DFT results

With hybrid DFT (HSE06), we obtain for a complex of Be replacing B and Be replacing B in h-BN (at the measured lattice, charge 0, spin 1, about C1 symmetry, nucleus: B with 3 N at 1.42 to 1.44 Å, 1.42 Å from the atom with the most spin) a quadrupole coupling eQVzz/h of ¹¹B of 3.89 MHz, a field-gradient asymmetry η of 0.02, a net spin on the atom (in its Voronoi cell) of 0.009 electrons, a net s spin on the atom (in its PAW sphere) of -0.004 electrons and a net p spin on the atom (in its PAW sphere) of -0.007 electrons.